Computed values

wurtzite ZnO [P63mc], vacancy of Zn, charge +1, spin 3/2, about C3v symmetry, nucleus: Zn with 4 O at 1.94 to 2.01 Å, 2.01 Å from the atom with the most spin, mean of 3 alike by PBEsol on HSE06 geometries (remark: the isotropic part lacks core polarization) -> a_iso(⁶⁷Zn) -5.72 MHz, ⁶⁷Zn anisotropic hyperfine constant b (A∥ = a + 2b) 0.81 MHz